Simulation summary

compound  space group  system  theory  index of refraction at λ = 589 nm (if hν is below the direct bandgap)  birefringence Δn at 589 nm for a photon energy below the direct gap
potassium aluminum oxide KAlO2  P4_12_12, tetragonal  gap: HSE06, wavelength: 589, thickness: 500  r²SCAN+rVV10 with independent particles and HSE06's gap, at 589 nm  1.60  0.002